Computed values

Within PBE, a (112̄0)-oriented CdZnSeTe surface [R3m, No. 160] (15.3 Å slab) is found to have an electron affinity (EA) of 4.3 eV.

θ-CuGa₂ was studied in PW91, where its density of states within about 0.2 eV of the Fermi energy equals 0.252 states/eV per atom and its average Fermi velocity equals 11.28 10⁵ m/s.